Computed values

[LAK with a full core hole on r²SCAN geometries] a-InGaZnO₄ (low density, 5.53 g/cc), O atom (of those within 4 Å) whose 1s level changes most at an O vacancy (charge 0) (remark: such values missed their lab check; a learned potential made the glass; some sites may ionize in a larger cell; some sites include a lasting rearrangement of the glass): average shift in the center of gravity of the O K-edge absorption spectrum relative to the same atom without the defect (32 sites) = 0.02 eV, O K-edge XAS center-of-mass shift relative to the same atom with no defect (bottom of the range over 32 sites) = -0.28 eV, ΔE_centroid (O K-edge XAS, same atom with defect minus without, max over 32 sites) = 0.36 eV, 1σ(ΔE_centroid) for O K-edge absorption over 32 sites = 0.18 eV, shift in the centre of gravity of the O K-edge absorption with respect to the same atom in the absence of the defect, mean across the 5 sites with 2 Ga and 1 Zn bonded neighbours = 0.08 eV, shift in the centre of gravity of the O K-edge absorption with respect to the same atom in the absence of the defect, mean across the 5 sites with 2 In and 1 Ga bonded neighbours = 0.02 eV
[r²SCAN with half a core hole] a-In–Ga–Zn–O with cation ratio In:Ga:Zn = 1:1:2, hydroxyl's O at interstitial H (charge +1) (remark: such values missed their lab check; a learned potential made the glass; some sites include a lasting rearrangement of the glass): average shift in the center of gravity of the O K-edge absorption spectrum relative to the same atom without the defect (34 sites) = 1.37 eV, O K-edge XAS center-of-mass shift relative to the same atom with no defect (bottom of the range over 34 sites) = 0.86 eV, ΔE_centroid (O K-edge XAS, same atom with defect minus without, max over 34 sites) = 1.77 eV, 1σ(ΔE_centroid) for O K-edge absorption over 34 sites = 0.22 eV, shift in the centre of gravity of the O K-edge absorption with respect to the same atom in the absence of the defect, mean across the 4 sites with 1 Ga and 1 Zn bonded neighbours = 1.30 eV, shift in the centre of gravity of the O K-edge absorption with respect to the same atom in the absence of the defect, mean across the 7 sites with 2 In and 1 Zn bonded neighbours = 1.33 eV
[r²SCAN with half a core hole] amorphous In-Ga-O with In:Ga = 1:5, hydroxyl's O at interstitial H (charge +1) (remark: such values missed their lab check; a learned potential made the glass; some sites include a lasting rearrangement of the glass): average shift in the center of gravity of the O K-edge absorption spectrum relative to the same atom without the defect (32 sites) = 1.32 eV, O K-edge XAS center-of-mass shift relative to the same atom with no defect (bottom of the range over 32 sites) = 0.88 eV, ΔE_centroid (O K-edge XAS, same atom with defect minus without, max over 32 sites) = 1.83 eV, 1σ(ΔE_centroid) for O K-edge absorption over 32 sites = 0.23 eV, average defect-induced shift in the spectral centroid of the O K edge, same atom with and without the defect, for the 14 absorbing sites bonded to 2 Ga = 1.39 eV, shift in the centre of gravity of the O K-edge absorption with respect to the same atom in the absence of the defect, mean across the 5 sites with 2 In and 1 Ga bonded neighbours = 1.31 eV